Computed values

According to DFT-PBE, Hf2W2CN3 (P-6m2) has an electronic DOS in a window of about ±0.2 eV centered on the Fermi energy of 0.448 states/eV per atom.